DFT results

Calculations on As(i) in diamond (C) with r²SCAN yield a Q_Bader(As), q = +1 of 1.83 e. With binary-encounter-Bethe (BEB) theory on Hartree-Fock orbitals with an ωB97M-V threshold, we obtain for gaseous AlCl2(OH2) (name: aquadichloroaluminium) (remark: not checked against measurements) a maximum total ionisation cross section by electron impact of 11.5 Å² and an electron impact energy at maximum σ_ion of 68 eV. With rev-vdW-DF2, we obtain for the band of the bend of SiH bonded to three Ge (one mode per cell) on dimerized 2×1 (100) surface of Si0.5Ge0.5 with one hydrogen atom chemisorbed on each dimer atom (1.2 nm² surface cell) (remark: one random arrangement of the alloy) a harmonic frequency of 574 cm-1. With r²SCAN+rVV10, we obtain for the reaction Si-H + H2S → Si-SH + H2 of one molecule with one Si-H bond in hydrogenated amorphous silicon carbonitride (SiCN:H) with 39% H (modelled as Si36N22C28H54) (at one 1.5 Å bond picked for a low product, with the attacked Si bonded to 1 H, 1 N and 2 C, and the leaving H to 1 Si, in the product) (remark: the glass is a bond-switching model) a net charge on the attacked Si by Bader partitioning of 2.82 e and a Bader charge q of the S from the incoming molecule of -0.72 e. Calculations on the reaction Hf(NEtMe)4 → C12H31HfN4* + H* (by C-H scission, with the H going to the surface's N; Hf(NEtMe)4 = tetrakis(ethylmethylamido)hafnium) on bare TiN(100) (1.16 nm² cell) with r²SCAN+rVV10 (remark: crowded by its periodic images) yield a dTS(H–N) of the bond formed in the reaction of 1.17 Å, a C–H separation at the saddle point for the bond that breaks of 1.46 Å and a lower limit of the transition-state imaginary frequency of 637 cm-1. With PBE0-D3(BJ)//ωB97X-D3(BJ), we obtain for the gas-phase dissociative electron attachment e⁻ + EtOH → CH2CH2OH⁻ + H (parent molecule: ethanol) (remark: not checked against measurements) a thermochemical threshold at 0 K of 3.66 eV. With r²SCAN on r²SCAN+rVV10 geometries, we obtain for a Zr atom (bonded to 3 N and 5 C) of intact adsorbed ZrCp(NMe2)3 on clean RuAl(110) (areal coverage of 1.00 per square nanometer) a Zr Bader charge (ground state) of 2.12 e, an atoms-in-molecules (AIM) charge on Zr with the core vacancy present and its charge counted of 1.78 e and a Bader electron gain ΔN of the adsorbate in response to core ionization (overestimates the transferred charge) of 1.04. Calculations on MoBr2 bound to the (001) face of β-Mo2N terminated by both molybdenum and nitrogen with rev-vdW-DF2 yield a q_Bader(ads) of -0.55 e, a work function change upon adsorption at one adsorbate per 1.08 nm² of 0.14 eV and a maximum harmonic vibrational wavenumber of the adsorbate of 260 cm-1. Calculations on Lu(Hf) in monoclinic HfO2 (ground-state configuration in each charge state) with HSE06 (remark: not checked against measurements) yield a relaxation volume of the defect with charge -1, electron chemical potential at the VBM of 5.3 Å^3, a relaxation volume of the defect with charge -1, electron chemical potential at the CBM of 5.3 Å^3, a formation energy shift per percent of tensile biaxial (001) strain, q = -1, at EF = EV of -128 meV/% and a strain coefficient of the formation energy for uniaxial stress along [100], tension positive, charge state q = -1, EF = VBM of -68 meV/%. Calculations on a surface Ru atom (bonded to H and 9 Ru, and to N of the adsorbate; level with the adsorbate-free surface's top heavy atom) beside reacted Co(CO)3(NO) (turned into C3HCoNO4 (with H from the slab, on H and Ru)) on ruthenium (0001) bearing a complete H adlayer in the fcc positions (areal coverage of 0.99 per square nanometer) with r²SCAN on r²SCAN+rVV10 geometries (remark: other products may be lower) yield a Ru Bader charge (ground state) of 0.28 e and an atoms-in-molecules (AIM) charge on Ru with the core vacancy present and its charge counted of -0.04 e. Calculations on orthorhombic LaRh (Cmcm) (r²SCAN meta-GGA geometry, axes labelled b, c, a from longest to shortest) with HSE06 + Boltzmann transport with a constant mean free path (remark: not checked against measurements) yield an orbital magnetoresistance with the field perpendicular to the current (three-axis average, field × mean free path = 100 T nm) of 2.2 %, an orbital magnetoresistance with the field perpendicular to the current (three-axis average, field × mean free path = 1000 T nm) of 72 %, an orbital LMR at B × MFP = 100 T nm (mean of three axes) of 1.0 % and an orbital LMR at B × MFP = 1000 T nm (mean of three axes) of 27 %. Calculations on a Ga atom (neighbours O at 1.81, 1.84, 1.87 and 1.87 Å; nearest metal Ga at 3.10 Å; 3.6 Å from the defect) at an O vacancy (charge +2; the missing O was bonded to 1 In and 2 Ga; nearest metals Ga at 1.8 Å, Ga at 2.2 Å, In at 2.7 Å, Ga at 3.5 Å and Ga at 3.5 Å) in a-In-Ga-O (cation ratio In:Ga = 1:2) with HSE06 ΔSCF on r²SCAN geometries (remark: not checked against measurements; a learned potential made the glass; includes a lasting rearrangement of the glass; without the cell's charged background, about 0.2 eV higher per unit of positive charge) yield a Ga 2p binding energy relative to the average for gallium in the defect-free film of -0.42 eV. With LAK on r²SCAN geometries, we obtain for an O atom (bonded to 3 In and 1 Zn; to 2 In and 1 Zn without the defect; 3.15 Å from the defect) at interstitial H (charge -1; as H on metal; nearest metals In at 1.7 Å, In at 2.1 Å, Zn at 2.5 Å, In at 3.2 Å and In at 3.4 Å) in a-InGaZnO (In:Ga:Zn = 2:1:1) (remark: such values missed their lab check; a learned potential made the glass; usually not the lowest form at this charge; includes a lasting rearrangement of the glass) a ¹⁷O quadrupole coupling C_Q (eQV_zz/h) of 3.24 MHz. With HSE06, we obtain for Pd(i) in quartz (SiO2) (P3221) (lowest-energy structure on the migration pathway) (remark: a rival form or path lies close; not checked against measurements) a lowest eigenvalue of the elastic dipole tensor in charge state 0 (positive for lattice expansion) of 3.2 eV, a median of the three elastic dipole tensor eigenvalues for the defect with charge 0 (positive when the crystal tends to expand) of 3.3 eV and a maximum eigenvalue of the elastic dipole tensor Pij for q = 0 (positive = expansive) of 3.9 eV. With LAK on r²SCAN geometries, we obtain for an In atom (bonded to 6 O at 2.11 to 2.53 Å) in a-In-Ga-O (cation ratio In:Ga = 3:1) (pristine, quenched model 4) (remark: such values missed their lab check, which had only other elements; a learned potential made the glass) a ¹¹⁵In NMR quadrupolar coupling parameter C_Q of 245 MHz. With rev-vdW-DF2, we obtain for the reaction Ni(tmeda)Cl2* → Ni(CH3N(CH3)CH2CHN(CH3)CH3)Cl2* + H* on Si-terminated NiSi2(111) (tmeda: tetramethylethylenediamine) (remark: this method puts whole depositions too far uphill) a surface reaction energy ΔE, each adsorbate in its own cell of 0.71 eV. With HSE06 on r²SCAN+rVV10 geometries, we obtain for 6 ML WS2 with layer sequence (AbA)(BcB)(CaC)(AbA)(BcB)(CaC) (stacking listed bottom to top, anions in uppercase) (remark: not checked against measurements) an Ev(Γ) vs. top-surface vacuum level of -5.600 eV, a layer-resolved VBM weight (layer 1, numbered bottom to top) of 0.00 %, a layer-resolved VBM weight (layer 2, numbered bottom to top) of 3 %, a layer-resolved VBM weight (layer 3, numbered bottom to top) of 14 %, a layer-resolved VBM weight (layer 4, numbered bottom to top) of 32 % and a layer-resolved VBM weight (layer 5, numbered bottom to top) of 38 %. Calculations on the loss of NH2 from BH2(NH2) to give BH2 in the gas phase with B2GP-PLYP-D3(BJ)//ωB97X-D3(BJ) (remark: not checked against measurements) yield a dissociation energy at 0 K of 5.96 eV. With transition-state theory on rev-vdW-DF2//r²SCAN+rVV10, we obtain for the reaction SiH4(g) → SiH3* + H* (dissociative adsorption; SiH3 goes to the Si atom and H to the Ga atom) at the two atoms of one dimer (bare Si and bare Ga) on adsorbate-free Si(001)-(2×1) (2.36 nm² supercell) (remark: r2SCAN+rVV10 missed its lab check on barriers; a lower path may exist) a log10 of the surface reaction rate constant in s⁻¹, starting from the adsorbed state, at 800 °C of 9.2 and a log10 of the surface reaction rate constant in s⁻¹, starting from the adsorbed state, at 1000 °C of 9.7. Calculations on a single gas-phase pair of neutral Ti and Ru atoms (spin treatment: unrestricted, state: lowest found) with scalar-relativistic r²SCAN yield a N↑ − N↓ at 1.4 Å separation of 0.00, a N↑ − N↓ at 1.5 Å separation of 0.00 and a N↑ − N↓ at 1.6 Å separation of 0.00. Calculations on the etch step *Ga + *OH + HI(g) → *Ga-I + H2O(g) (HI turning OH into H2O) on GaAs(110), with one OH on each top Ga and one H on each top As (1.35 nm² supercell) with transition-state theory on rev-vdW-DF2//r²SCAN+rVV10 (remark: not checked against measurements; a higher saddle may lie on the way; the saddle covers only a later part of the step; the surface is metastable, as it has a lower form) yield a log10 k_forward (s⁻¹) from the initial state, 25 °C of 10.3, a log10 k_forward (s⁻¹) from the initial state, 250 °C of 11.1 and a log10 k_forward (s⁻¹) from the initial state, 600 °C of 11.5. With rev-vdW-DF2, we obtain for an ordered monolayer of the phosphonic acid C12H27O3P (R-PO(OH)2 → RPO3H* + ½ H2, R = dodecyl) on clean Ag(111) (3.47 × 10¹⁴ molecules/cm², 1 per cell) a n(gauche) for the tail bonds of 0 per cell, an average number of bonds between adsorbate and surface, Nb of 3 per molecule and a mean d(O_mol–Ag_surf) of 2.40 Å. With HSE06, we obtain for a C atom (bonded to 1 C at 1.65 Å and 3 Si at 1.92 to 1.93 Å; bonded to the added C; 6.3 Å into the 4H-SiC from the interface at the Si face (0001) of 4H-SiC) at C on Si's site (charge 0; 5.8 Å into the 4H-SiC from the interface at the Si face (0001) of 4H-SiC) in a stack of nitrided SiO2 on the 4H-SiC{0001} faces (remark: one small model of the interface) an IAO atomic charge of carbon in the electronic ground state of -0.76 e. With rev-vdW-DF2, we obtain for NH3 adsorbed on bare ZrN(100) (coverage 0.73 per nm², intact) (remark: the program warned about an electronic state) a d_min(N_ads-Zr_surf) of 2.44 Å.